First-principles data

Crystal; Symmetry; System; Method; Remark; Result
Pb2ZrTiO6; Pmm2; -0.75% biaxial strain in the (001) plane; DFT-PBEsol; -; calculated smallest direct gap 2.281 eV
Sc4Sb2PTe; P4/mmm; -; PET-OMAD-S (machine-learned potential); without LO-TO splitting; highest zone-center phonon 260 cm⁻¹
Co3CuIn2; P3m1, no. 156; at 4.5 GPa; DFT (LDA); -; magnetic moment 0.68 μB per atom
IrFe8; I4/mmm, no. 139; -; DFT-PBEsol; doubtful; "lattice constant a 7.386 Å; lattice constant c 3.519 Å; density 11.06 g/cm³; mean distance to the nearest neighbour 2.404 Å"